At the r2SCAN level, ordered KSbS₀.₅Se₁.₅ in P1 shows a volume of 33 Å³ per atom.
At the GFN1-xTB (tight binding) level, ordered AlP₀.₂₅As₀.₅Sb₀.₂₅ in I4̄2m (uniaxial [100] strain of +2%) shows a volume of 22 Å³ per atom.